Calculated properties

HfScSi2 (Amm2, orthorhombic), (100) surface / r2SCAN / E_surf: 1.66 J/m^2
NbPt8 (I4/mmm, tetragonal), (411) surface / r2SCAN / E_surf: 2.00 J/m^2
RuSe32Te7 (P1, triclinic), (100) surface / r2SCAN+rVV10 / E_surf: 0.13 J/m^2
Al12Si (Im-3), (111) surface / r2SCAN / E_surf: 0.89 J/m^2
Al6Ni5 (P-3m1, trigonal), (01-12) surface, NM calculation / r2SCAN / E_surf: 1.92 J/m^2
I5PSr4 (C2/m, monoclinic), (401) surface / r2SCAN (remark: may be polar) / E_surf: 0.21 J/m^2
BiInS3 (P21/m), (10-1) surface / r2SCAN+rVV10 / E_surf: 0.44 J/m^2
Bi3O7V (P-1, triclinic), (01-2) surface / r2SCAN / E_surf: 0.46 J/m^2
CaCu2Ge2 (I4/mmm, tetragonal), (112) surface / r2SCAN / E_surf: 1.04 J/m^2
ZrZn16Ge15As8P24 (P1), (1-10) surface / r2SCAN / E_surf: 0.86 J/m^2
Mn3Al10 (P63/mmc), (10-10) surface / r2SCAN / E_surf: 1.37 J/m^2
LaGaSn (P3m1), (11-22) surface / r2SCAN+rVV10 / E_surf: 1.01 J/m^2
Bi3GeSe6 (Cmc21, orthorhombic), (221) surface / r2SCAN+rVV10 / E_surf: 0.32 J/m^2
Fe3Pt13 (Amm2, orthorhombic), (001) surface / r2SCAN / E_surf: 1.68 J/m^2
Sr2Bi2O2S3 (C2/m), (31-1) surface / r2SCAN / E_surf: 0.43 J/m^2
Bi6SbO12 (R-3), (14-50) surface / PBEsol / E_surf: 0.44 J/m^2